Calculations on a (101)-oriented surface of AgScHfSe4 [Imma, No. 74] with r²SCAN yield a surface energy of 0.54 J/m2.
With r²SCANh, we obtain for PdGe15O32 [C2, No. 5] a ΔEf of -1.70 eV/atom.
With r²SCAN+rVV10, we obtain for La2Te2O7 [Fd-3m, No. 227] a net magnetization of 0.00 μ_B/atom.
With r²SCAN, we obtain for CsAlSi2As4 [P2, No. 3] a D_calc of 3.48 g/cm^3 and a cohesive energy per atom of 3.37 eV/atom.
Calculations on AcRh2Ge [Cmcm, No. 63] with r²SCAN yield a D_calc of 10.21 g/cm^3, an energy above the lowest-energy combination of other phases of -37 meV/atom, a cohesive energy per atom of 5.45 eV/atom and a density of states at the Fermi level of 0.39 per eV per atom.
With r²SCAN+U, we obtain for Mg12FeO13 [R-3] an incompressibility of 167 GPa.
Calculations on Fe4CoAs2Se2 [Cm, No. 8] with r²SCAN yield a D_calc of 6.67 g/cm^3, a cohesive energy per atom of 3.94 eV/atom and a density of states at the Fermi level of 0.209 per eV per atom.
Calculations on the (103) surface of CeTaC2 [Pnma] with r²SCAN yield a WF of 3.05 eV.